Calculated properties

r2SCAN + T-matrix and Boltzmann transport predicts that F on C's site in 4H-SiC (P63mc) (4H polytype, hexagonal (h) C site, charge +1, F relaxed off the site, no free-carrier scattering, 1e20 defects/cm³) (remark: this method missed its lab check on dopants that give free carriers) has an average defect scattering rate of 2 THz phonons from mass contrast alone of 0.0044 ns⁻¹, an average defect scattering rate of 3 THz phonons from mass contrast alone of 0.023 ns⁻¹, an average defect scattering rate of 4 THz phonons from mass contrast alone of 0.075 ns⁻¹, an average defect scattering rate of 6 THz phonons from mass contrast alone of 0.44 ns⁻¹, an average defect scattering rate of 8 THz phonons from mass contrast alone of 2.4 ns⁻¹ and an average defect scattering rate of 12 THz phonons from mass contrast alone of 2.5 ns⁻¹.
PBEsol (partly with r2SCAN force constants) + T-matrix and Boltzmann transport gives the Al_C defect in C (Fd3̄m, No. 227) (charge -1, no free-carrier scattering, 1e20 defects/cm³) (remark: the same calculation in r2SCAN missed its lab check on dopants that give free carriers) an average defect scattering rate of 4 THz phonons from mass contrast alone of 0.076 ns⁻¹, an average defect scattering rate of 6 THz phonons from mass contrast alone of 0.44 ns⁻¹, an average defect scattering rate of 8 THz phonons from mass contrast alone of 1.8 ns⁻¹, an average defect scattering rate of 12 THz phonons from mass contrast alone of 21 ns⁻¹, an average defect scattering rate of 16 THz phonons from mass contrast alone of 90 ns⁻¹ and an average defect scattering rate of 24 THz phonons from mass contrast alone of 53 ns⁻¹.
PBEsol (partly with r2SCAN force constants) + T-matrix and Boltzmann transport predicts that the Ti_Al defect in AlN (charge +1, no free-carrier scattering, 1e20 defects/cm³) (remark: the same calculation in r2SCAN missed its lab check on dopants that give free carriers) has an average defect scattering rate of 2 THz phonons from mass contrast alone of 0.087 ns⁻¹, an average defect scattering rate of 3 THz phonons from mass contrast alone of 0.52 ns⁻¹, an average defect scattering rate of 4 THz phonons from mass contrast alone of 2.1 ns⁻¹, an average defect scattering rate of 6 THz phonons from mass contrast alone of 30 ns⁻¹, an average defect scattering rate of 8 THz phonons from mass contrast alone of 35 ns⁻¹ and an average defect scattering rate of 12 THz phonons from mass contrast alone of 28 ns⁻¹.
HSE06 (partly with r2SCAN force constants) + T-matrix and Boltzmann transport predicts that the Si_In defect in ZnInGaO₄ (R3m, No. 160) (ordered model, charge +1, no free-carrier scattering, 1e20 defects/cm³) (remark: the same calculation in r2SCAN missed its lab check on dopants that give free carriers; the real, disordered material conducts heat much less well) has an average defect scattering rate of 0.5 THz phonons from mass contrast alone of 0.0080 ns⁻¹, an average defect scattering rate of 1 THz phonons from mass contrast alone of 0.12 ns⁻¹, an average defect scattering rate of 1.5 THz phonons from mass contrast alone of 0.59 ns⁻¹, an average defect scattering rate of 2 THz phonons from mass contrast alone of 1.4 ns⁻¹, an average defect scattering rate of 3 THz phonons from mass contrast alone of 11 ns⁻¹ and an average defect scattering rate of 4 THz phonons from mass contrast alone of 26 ns⁻¹.
PBEsol (partly with r2SCAN force constants) + T-matrix and Boltzmann transport predicts that Li on Ga's site in beta-Ga2O3 (C2/m) (tetrahedral Ga site, charge -2, no free-carrier scattering, 1e20 defects/cm³) (remark: the same calculation in r2SCAN missed its lab check on dopants that give free carriers; the change in the bonds probably reaches beyond the atoms calculated) has an average defect scattering rate of 1.5 THz phonons from mass contrast alone of 0.33 ns⁻¹, an average defect scattering rate of 2 THz phonons from mass contrast alone of 1.2 ns⁻¹, an average defect scattering rate of 3 THz phonons from mass contrast alone of 5.6 ns⁻¹, an average defect scattering rate of 4 THz phonons from mass contrast alone of 20 ns⁻¹ and an average defect scattering rate of 6 THz phonons from mass contrast alone of 49 ns⁻¹.
r2SCAN + T-matrix and Boltzmann transport predicts that the Sb_As defect in GaAs (neutral, 1e20 defects/cm³) (remark: this method missed its lab check) has an average defect scattering rate of 0.5 THz phonons from mass contrast alone of 0.0051 ns⁻¹, an average defect scattering rate of 1 THz phonons from mass contrast alone of 0.10 ns⁻¹, an average defect scattering rate of 1.5 THz phonons from mass contrast alone of 0.95 ns⁻¹, an average defect scattering rate of 2 THz phonons from mass contrast alone of 7.8 ns⁻¹, an average defect scattering rate of 3 THz phonons from mass contrast alone of 5.3 ns⁻¹ and an average defect scattering rate of 4 THz phonons from mass contrast alone of 2.8 ns⁻¹.
HSE06 (partly with r2SCAN force constants) + T-matrix and Boltzmann transport predicts that the Mg_Al defect in alpha-Al₂O₃ (R3̄c, No. 167) (charge -1, no free-carrier scattering, 1e20 defects/cm³) (remark: the same calculation in r2SCAN missed its lab check on dopants that give free carriers) has an average defect scattering rate of 2 THz phonons from mass contrast alone of 0.00072 ns⁻¹, an average defect scattering rate of 3 THz phonons from mass contrast alone of 0.0039 ns⁻¹, an average defect scattering rate of 4 THz phonons from mass contrast alone of 0.014 ns⁻¹, an average defect scattering rate of 6 THz phonons from mass contrast alone of 0.10 ns⁻¹, an average defect scattering rate of 8 THz phonons from mass contrast alone of 0.62 ns⁻¹ and an average defect scattering rate of 12 THz phonons from mass contrast alone of 1.1 ns⁻¹.
PBEsol (partly with r2SCAN force constants) + T-matrix and Boltzmann transport predicts that the Sb_Mg defect in MgO (charge +1, no free-carrier scattering, 1e20 defects/cm³) (remark: the same calculation in r2SCAN missed its lab check on dopants that give free carriers) has an average defect scattering rate of 2 THz phonons from mass contrast alone of 2.7 ns⁻¹, an average defect scattering rate of 3 THz phonons from mass contrast alone of 39 ns⁻¹, an average defect scattering rate of 4 THz phonons from mass contrast alone of 400 ns⁻¹, an average defect scattering rate of 6 THz phonons from mass contrast alone of 62 ns⁻¹, an average defect scattering rate of 8 THz phonons from mass contrast alone of 26 ns⁻¹ and an average defect scattering rate of 12 THz phonons from mass contrast alone of 20 ns⁻¹.
HSE06 (partly with r2SCAN force constants) + T-matrix and Boltzmann transport gives the W_Al defect in B3 AlP (charge +1, 2 unpaired electrons, no free-carrier scattering, 1e20 defects/cm³) (remark: the same calculation in r2SCAN missed its lab check on dopants that give free carriers; leaves out scattering by the defect's spin or reorientation) an average defect scattering rate of 1 THz phonons from mass contrast alone of 1.7 ns⁻¹, an average defect scattering rate of 1.5 THz phonons from mass contrast alone of 18 ns⁻¹, an average defect scattering rate of 2 THz phonons from mass contrast alone of 280 ns⁻¹, an average defect scattering rate of 3 THz phonons from mass contrast alone of 100 ns⁻¹, an average defect scattering rate of 4 THz phonons from mass contrast alone of 65 ns⁻¹ and an average defect scattering rate of 6 THz phonons from mass contrast alone of 65 ns⁻¹.
PBEsol (partly with r2SCAN force constants) + T-matrix and Boltzmann transport predicts that the Zr_B defect in cubic BAs (F4̄3m, No. 216) (charge +1, Zr relaxed off the site, no free-carrier scattering, 1e20 defects/cm³) (remark: the same calculation in r2SCAN missed its lab check on dopants that give free carriers; from a small supercell, whose images affect the defect strongly) has an average defect scattering rate of 1.5 THz phonons from mass contrast alone of 0.35 ns⁻¹, an average defect scattering rate of 2 THz phonons from mass contrast alone of 1.4 ns⁻¹, an average defect scattering rate of 3 THz phonons from mass contrast alone of 16 ns⁻¹, an average defect scattering rate of 4 THz phonons from mass contrast alone of 76 ns⁻¹, an average defect scattering rate of 6 THz phonons from mass contrast alone of 25 ns⁻¹ and an average defect scattering rate of 8 THz phonons from mass contrast alone of 22 ns⁻¹.
PBEsol (partly with r2SCAN force constants) + T-matrix and Boltzmann transport predicts that Re on Si's site in diamond cubic Si (Fd-3m) (charge -1, no free-carrier scattering, 1e20 defects/cm³) (remark: the same calculation in r2SCAN missed its lab check on dopants that give free carriers; from a small supercell, whose images affect the defect strongly) has an average defect scattering rate of 1 THz phonons from mass contrast alone of 1.5 ns⁻¹, an average defect scattering rate of 1.5 THz phonons from mass contrast alone of 15 ns⁻¹, an average defect scattering rate of 2 THz phonons from mass contrast alone of 270 ns⁻¹, an average defect scattering rate of 3 THz phonons from mass contrast alone of 79 ns⁻¹, an average defect scattering rate of 4 THz phonons from mass contrast alone of 50 ns⁻¹ and an average defect scattering rate of 6 THz phonons from mass contrast alone of 59 ns⁻¹.
HSE06 (partly with r2SCAN force constants) + T-matrix and Boltzmann transport predicts that the C_Si defect in zinc-blende Ge₀.₅Si₀.₅ (ordered model, neutral, 1e20 defects/cm³) (remark: the same calculation in r2SCAN missed its lab check; the real, disordered material conducts heat much less well) has an average defect scattering rate of 0.5 THz phonons from mass contrast alone of 0.00046 ns⁻¹, an average defect scattering rate of 1 THz phonons from mass contrast alone of 0.0075 ns⁻¹, an average defect scattering rate of 1.5 THz phonons from mass contrast alone of 0.041 ns⁻¹, an average defect scattering rate of 2 THz phonons from mass contrast alone of 0.16 ns⁻¹, an average defect scattering rate of 3 THz phonons from mass contrast alone of 1.8 ns⁻¹ and an average defect scattering rate of 4 THz phonons from mass contrast alone of 2.9 ns⁻¹.
r2SCAN + T-matrix and Boltzmann transport predicts that the Sb_In defect in InP (charge +1, 1 unpaired electron, no free-carrier scattering, 1e20 defects/cm³) (remark: this method missed its lab check on dopants that give free carriers; leaves out scattering by the defect's spin or reorientation) has an average defect scattering rate of 0.5 THz phonons from mass contrast alone of 0.00019 ns⁻¹, an average defect scattering rate of 1 THz phonons from mass contrast alone of 0.0046 ns⁻¹, an average defect scattering rate of 1.5 THz phonons from mass contrast alone of 0.060 ns⁻¹, an average defect scattering rate of 2 THz phonons from mass contrast alone of 0.44 ns⁻¹ and an average defect scattering rate of 3 THz phonons from mass contrast alone of 0.40 ns⁻¹.